First-principles data

At the PBEsol on r2SCAN geometries level, interstitial Ru in TiSi (space group Pnma) (remark: not checked against measurements) shows a solution energy (against bulk Ru) of 3.49 eV.
According to LAK with a full core hole on r2SCAN geometries, the O atom (of those within 4 Å) whose 1s level changes most at an O vacancy (charge +2) in a-GaZnO (Ga:Zn = 1:5) (remark: such values missed their lab check; a learned potential made the glass; some sites include a lasting rearrangement of the glass) has a shift of the centroid of the O K-edge absorption (relative to the same atom without the defect, mean over 29 sites) of 0.01 eV, a shift of the centroid of the O K-edge absorption (relative to the same atom without the defect, lowest of 29 sites) of -0.30 eV, a shift of the centroid of the O K-edge absorption (relative to the same atom without the defect, highest of 29 sites) of 0.47 eV, a scatter (1σ) of the shift of the centroid of the O K-edge absorption (over 29 sites) of 0.20 eV, a shift of the centroid of the O K-edge absorption (relative to the same atom without the defect, mean over the 5 sites where it's bonded to 1 Ga and 2 Zn) of 0.11 eV and a shift of the centroid of the O K-edge absorption (relative to the same atom without the defect, mean over the 12 sites where it's bonded to 1 Ga and 3 Zn) of 0.01 eV.
According to r2SCAN meta-GGA, V_Si near the SiO₂/Si₀.₂₅Ge₀.₇₅(001) interface (Si₀.₂₅Ge₀.₇₅ strain-relaxed) (at a depth of 8.0 Å in the Si₀.₂₅Ge₀.₇₅ from interface 1, with 3 Ge + 1 Si as nearest neighbors) (remark: one site in one model; shallow levels aren't counted; includes a wider rearrangement of the stack) has a stable charge with the Fermi level at the VBM of Si0.25Ge0.75 of -1 e and a stable charge with the Fermi level at the CBM of Si0.25Ge0.75 of -2 e.
According to HSE06 ΔSCF on r2SCAN+rVV10 geometries, an F atom (bonded to 3 La of the surface) of reacted SF6 (split into F4S (on La) and 2 × F (on La)) on bare hexagonal La2O3(0001) (coverage 0.83 per nm²) (remark: its lab check passed, but had no case like this; other products may be lower; a little less sure, as it converged slowly) has a core-level F 1s binding energy (from the vacuum level of the adsorbate-free surface, calibrated to one measured line) of 688.07 eV.
According to LAK on r2SCAN geometries, an O atom (bonded to 4 In; 3.98 Å from the defect) at interstitial H (charge -1; as a hydroxyl; nearest metals Zn at 2.4 Å, In at 2.6 Å, In at 2.7 Å, Zn at 2.8 Å and In at 2.9 Å) in a-InZnO (In:Zn = 2:1) (remark: such values missed their lab check; a learned potential made the glass; it may ionize in a larger cell; metals trap two of the electrons, and in HSE06 such forms are almost never as stable as charge +1; includes a lasting rearrangement of the glass) has a quadrupole coupling C_Q of ¹⁷O of 1.80 MHz.
According to r2SCAN on r2SCAN+rVV10 geometries, a free-standing (100) film of 6 cation layers cut from polar orthorhombic (Pca21) HfO2 (polar axis c, 1×2 cell, bare, doped with 2 Sc for Hf and 1 O vacancy per 51 Å² cell, dopants in the middle layers) (remark: not checked against measurements; the doped film is only metastable; includes a rearrangement of a face) has a solution energy (taking up bixbyite Sc2O3 and giving off monoclinic HfO2) of 0.623 eV per Sc and a magnitude of the change on doping in the vacuum-level step of 0.27 eV.
According to TASK on r2SCAN+rVV10 geometries, 2H-MoS2 (P63/mmc) with P on 1.56% of the S sites (5.8×10²⁰ cm⁻³) (bulk layered crystal, periodic array of neutral dopants, at the undoped r2SCAN+rVV10 lattice, no spin-orbit coupling) (remark: not checked against measurements) has a number of free holes per dopant of 1.
At the HSE06 on r2SCAN geometries level, an H atom (neighbours Zn at 1.65 Å (which has 3 O), Ga at 1.77 Å (4 O); nearest O at 2.52 and 2.54 Å) at an O vacancy with one H 3.5 Å away (charge 0; as H on metal; the missing O was bonded to 1 Ga and 3 Zn; the metals nearest to the vacant site are Zn at 1.6 Å, Zn at 2.0 Å, Zn at 2.0 Å, Zn at 2.2 Å and Zn at 3.2 Å) in a-In–Ga–Zn–O with cation ratio In:Ga:Zn = 2:1:3 (remark: a learned potential made the glass; this form is never the stable one in HSE06) shows a net s spin on the atom (in its PAW sphere) of 0.001 electrons.
At the r2SCAN+rVV10 level, the etch step (*Si)Si(OH)3 + H2O(g) + H2O(g) → *SiH + H2O(g) + Si(OH)4(g) (H2O breaking the last Si-Si back bond, with a second H2O as the proton's relay; once the site has reacted with 2 H2O) on Si(110), with one H on each top Si atom (1.25 nm² cell) (remark: may include the relief of strain in an etched pit) shows a length of the new Si-H bond in the product of 1.49 Å.
According to r2SCAN meta-GGA, near-interface N_O plus F in an a-Al₂O₃/a-InGaZnO₄ stack (in the amorphous InGaZnO₄, 0.2 Å away from interface 1) (remark: one site in one model; shallow levels aren't counted; includes a wider rearrangement of the stack; its depth differs with its charge) has a stable charge with the Fermi level at the VBM of amorphous InGaZnO4 of 4 e and a stable charge with the Fermi level at the CBM of amorphous InGaZnO4 of -1 e.
At the r2SCAN meta-GGA level, CdTe (space group F-43m) doped with 2.3×10²⁰ cm⁻³ As occupying 1.56% of the Te sublattice (ordered doping with neutral centers, lattice parameters constrained to undoped r2SCAN+rVV10 values, excluding spin-orbit coupling) (remark: the same calculation in HSE06 missed its lab check) shows a calculated change in the band gap (undoped host with as many holes in jellium) of 0.007 eV, a rise of the absorption edge (undoped host with as many holes in jellium) of 0.168 eV, an optical effective mass (undoped host with as many holes in jellium) of 0.601 m_e and a unscreened plasma energy (undoped host with as many holes in jellium) of 0.720 eV.
According to LAK on r2SCAN geometries, a Ga atom (bonded to 4 O; 4.00 Å from the defect) at an O vacancy with one H 2.5 Å away (charge +1; as H on metal; the missing O was bonded to 3 Ga; the metals nearest to the vacant site are Ga at 1.8 Å, Ga at 2.2 Å, Ga at 2.3 Å, Zn at 2.8 Å and Ga at 3.1 Å) in a-In–Ga–Zn–O with cation ratio In:Ga:Zn = 1:4:1 (remark: such values missed their lab check; a learned potential made the glass) has a quadrupole coupling C_Q of ⁷¹Ga of 15.8 MHz.
According to r2SCAN+rVV10//rev-vdW-DF2, the reaction Ni(CH3)Cl* → NiCl* + CH3* on Al-terminated NiAl(100) (remark: the same calculation in rev-vdW-DF2 missed its lab check; the saddle has no imaginary mode on a rigid slab) has an activation barrier from the adsorbed reactant of 0.54 eV.
According to HISS, interstitial H in amorphous Sn-Zn oxide (Sn:Zn = 1:2) (mean over samples, Fermi level at the conduction band minimum, against ½H2) (remark: a learned potential made the glass; the activation energy is too high, to judge by measurements on In-Ga-Zn oxides) has a lowest formation energy plus long-range migration barrier (charge +1) of 0.59 eV.
According to r2SCAN meta-GGA, an O atom (bonded to 4 Ga at 1.87 to 2.22 Å) in Ga₂O₃ (amorphous) (defect-free quenched configuration #8) (remark: such values missed their lab check; a learned potential made the glass) has a quadrupole coupling C_Q of ¹⁷O of 4.15 MHz and a field-gradient asymmetry η of 0.27.
According to harmonic transition-state theory on rev-vdW-DF2, the splitting of an acac ligand from adsorbed Rh(acac)3, giving adsorbed Rh(acac)2 and co-adsorbed acac, on the rhodium (211) surface precovered with 0.6 CH₃ per square nanometre (1.78 nm² cell, acac: acetylacetonate) (remark: this method missed its lab check on clean surfaces' barriers; any barrier to entering the layer is left out; DFT didn't follow the whole path; may be too fast, as any rise to the separated fragments isn't counted) has a log10 of the reaction probability per collision from the gas (300 °C, if the layer doesn't block it) of 0.0.
At the ωB97M-V//ωB97X-D3(BJ) level, the gas-phase dissociative ionization e⁻ + Sb(NCO)3 → Sb(NCO)2⁺ + NCO + 2 e⁻ (remark: not checked against measurements) shows a thermochemical threshold energy at 0 K of 11.35 eV.
According to r2SCAN+rVV10, the reaction O-Si(SiCl3)Cl2* + NH3 → O-SiCl2(NH2)* + SiHCl3 (co-reactant's ligand exchange; following O-H* + Si2Cl6 → O-Si(SiCl3)Cl2* + HCl; the grafted Si is bonded to one O of the surface; SiCl3 = trichlorosilyl) on SiO₂(101) (α-cristobalite, 4.9 single silanols/nm²) (slab area 1.63 nm² per cell) has a highest occupied level of the slab (after the step, with any gaseous product gone, relative to vacuum) of -6.99 eV, a lowest unoccupied level of the slab (after the step, with any gaseous product gone, relative to vacuum) of -1.55 eV and a change in the cell's outward dipole (after the step, with any gaseous product gone, from the surface before the step) of 0.14 e Å.
At the HSE06 hybrid DFT level, Ti on Mo's site in 2H-MoS2 (space group P63/mmc) (net spin 1 μB at charge -1 and 0 μB at charge -2) (remark: an unsure charge correction) shows a mass-weighted displacement ΔQ between the charge states (-1/-2) of 0.47 amu^½ Å and a largest displacement of an atom between the charge states (-1/-2) of 0.02 Å.
At the DFT (PBEsol) level, H diffusion along the coincidence interface of Mo(110) with N-terminated wurtzite AlN(000-1) (near-coincidence 6:5 cell, rotated through 19.5°, AlN layer under 1.4% and -0.6% in-plane strain) (remark: the same calculation in r2SCAN missed its lab check; an idealized interface) shows an energy of the substitutional H above the most stable state of H there of 0.36 eV and an energy of the interstitial H above the most stable state of H there of 0.00 eV.
At the DD-PBE0 on HSE06 geometries level, Ag on Hf's site in HfZrO4 (space group Pc) (polar orthorhombic phase, Hf and Zr in alternate (001) planes, charge -2, spin 1/2, about C1 symmetry, nucleus: O with 2 Zr at 2.12 to 2.19 Å, 1 Hf at 2.19 Å and 1 Ag at 2.21 Å, 2.21 Å from the atom with the most spin) shows an isotropic ¹⁷O hyperfine coupling a of -42.7 MHz, an axial ¹⁷O hyperfine coupling b (A∥ = a + 2b) of -15.2 MHz and a net spin on the atom (in its Voronoi cell) of 0.090 electrons.
At the ωB97X-D3(BJ) level, the vapor-phase conversion of Co(CH₂CHCH₂)(CO)₂ into CoH(CH₂CHCH₂)(CH₃)(CO)₂ via CH₄ oxidative addition (remark: a species has a lower, rearranged form; the path may end in a higher isomer of the product) shows a C-H distance (broken bond, in the product) of 3.53 Å, a C-H Mayer bond order (broken bond, in the product) of 0.08, a Co-C distance (new bond in the product) of 2.05 Å, a Co-C Mayer bond order (new bond in the product) of 0.82, a Co-H distance (new bond in the product) of 1.50 Å and a Co-H Mayer bond order (new bond in the product) of 0.69.
At the HSE06+D3(BJ) level, interstitial hydrogen near the interface between amorphous Al₂O₃ and monolayer MoS₂ (0.4 Å into the monolayer MoS2 from interface 1, bonded to 1 O at charge +1, bonded to 1 S at charge -1, Fermi level at the VBM of monolayer MoS2, against H2 molecules) (remark: one site in one model; not checked against measurements) shows a formation energy (charge -1) of 3.23 eV.
According to PW6B95-D3(BJ)//ωB97X-D3(BJ), the product complex of the gas-phase protolysis Pt(MeCp)(CH3)3 + CH3C(O)OH → Pt(CH3C(O)O)(CH3)3 + MeCpH (singlet; MeCpH: 1-methylcyclopentadiene) (remark: not checked against measurements) has an enthalpy at 298 K relative to the separated reactants of -21.6 kJ/mol.
At the LAK on r2SCAN geometries level, an O atom (bonded to 4 Zn; 2.55 Å from the defect) at an O vacancy with one H 2.3 Å away (charge -1; as H on metal; the missing O was bonded to 1 In and 3 Zn; the metals nearest to the vacant site are In at 1.5 Å, Zn at 1.7 Å, Zn at 1.9 Å, Zn at 2.4 Å and Zn at 3.4 Å) in a-InZnO (In:Zn = 1:1) (remark: such values missed their lab check; a learned potential made the glass; it may ionize in a larger cell; metals trap two of the electrons, and in HSE06 such forms are almost never as stable as charge +1) shows a quadrupole coupling C_Q of ¹⁷O of -1.85 MHz.
According to LAK on r2SCAN geometries, an O atom (bonded to 1 In and 3 Zn; 3.37 Å from the defect) at interstitial H (charge -1; as a hydroxyl; nearest metals In at 2.6 Å, Zn at 2.7 Å, In at 2.7 Å, Zn at 2.9 Å and Zn at 2.9 Å) in amorphous In-Zn oxide (In:Zn = 1:3) (remark: such values missed their lab check; a learned potential made the glass; it may ionize in a larger cell; metals trap two of the electrons, and in HSE06 such forms are almost never as stable as charge +1; includes a lasting rearrangement of the glass) has a quadrupole coupling C_Q of ¹⁷O of 1.58 MHz.
At the harmonic transition-state theory on r2SCAN+rVV10//rev-vdW-DF2 level, the SiHI₂–H bond-breaking step SiH₂I₂* → SiHI₂* + H* on Si-terminated NbSi₂(10-12) with 7.8 CH₃O nm⁻² preadsorbed (cell cross-section 1.53 nm^2) (remark: the same calculation in rev-vdW-DF2 missed its lab check on clean surfaces' barriers; the surface itself rearranges; it may split as it lands; the barrier may be too high, as the path starts above the reactants' lowest state; the layer rearranges into a higher form than its reference, and a lower one may exist; the barrier may be too low, as DFT didn't follow the whole path) shows a log10 of the forward rate constant in s⁻¹ (200 °C) of -3.3, a log10 of the forward rate constant in s⁻¹ (300 °C) of -0.4 and a log10 of the forward rate constant in s⁻¹ (400 °C) of 1.6.
At the r2SCAN+rVV10 level, a P atom (bonded to 3 Cl, and to 2 Si of the surface) of intact adsorbed PCl3 on bare NiSi(010), in the setting Pnma, whose b is the shortest axis (coverage 0.89 per nm²) (remark: the thin slab distorts; the surface is metastable, as it has a lower form; at best metastable, as a reacted form is lower) shows a shortest bond length P-Cl of 2.08 Å, a longest bond length P-Cl of 2.39 Å, a shortest bond length P-Si (to the surface) of 2.39 Å, a longest bond length P-Si (to the surface) of 2.56 Å and a height above the adsorbate-free surface's top heavy atom of 1.8 Å.
According to r2SCAN+rVV10 on rescaled rev-vdW-DF2 geometries, O diffusing outward at the Pd(111) surface (O coverage 5.0 nm⁻² (3 per cell), least strongly bound atom, lowest-energy site at depth 2.15–4.3 Å → lowest-energy subsurface site at depth ≤ 2.15 Å, others stay on the surface) (remark: not checked against measurements) has an overall barrier (without zero-point energy) of 1.04 eV.
According to HSE06 on r2SCAN geometries, a Zn atom (bonded to 4 O; 3.47 Å from the defect) at interstitial H (charge -1; as H on metal; nearest metals In at 1.9 Å, Ga at 1.9 Å, Zn at 2.0 Å, Ga at 3.1 Å and Ga at 3.3 Å) in amorphous In-Ga-Zn oxide (In:Ga:Zn = 1:3:2) (remark: such values missed their lab check; a learned potential made the glass; usually not the lowest form at this charge) has a quadrupole coupling C_Q of ⁶⁷Zn of -18.2 MHz.
At the r2SCAN + T-matrix and Boltzmann transport level, a nickel-for-boron substitution in zincblende BP (space group F-43m) (net charge +1 per defect, number density 1 x 10^20/cm^3, scattering by free charge carriers excluded) (remark: this method missed its lab check on dopants that give free carriers; rough, as its electronic state depends on the k-points) shows a reduction of the lattice thermal conductivity at 300 K of 77 % and an added thermal resistivity at 300 K of 7.1 m K/kW.
At the optB88-vdW//rev-vdW-DF2 level, COOH/Ir(211) precovered with hfac at a density of 1.6 nm⁻² (1.82 nm² cell, hfac: hexafluoroacetylacetonate) (remark: the same calculation in rev-vdW-DF2 missed its lab check on clean surfaces) shows a formation energy (against H2O(g), CH4(g) and H2(g)) of 0.38 eV.